Calculated properties

trigonal Sr₃Al₃Si₂VO₁₄ (P321, no. 150) by r²SCAN => elastic constant C33 218.2 GPa, elastic constant C44 68.07 GPa, Poisson's ratio (Hill average) 0.280, longitudinal speed of sound in a polycrystal 6.950 km/s, transverse speed of sound in a polycrystal 3.842 km/s, elastic Debye temperature 551.1 K
rhombohedral COTe (R3m, no. 160) by optB88-vdW (remark: without LO-TO splitting) => highest zone-center phonon frequency 1867 cm⁻¹